Simulation summary

WC predicts that Hg3ZnSe2TeS (Pm) (remark: doubtful: it includes the strain energy of another functional's geometry) has a heat of formation of -0.2 eV/atom.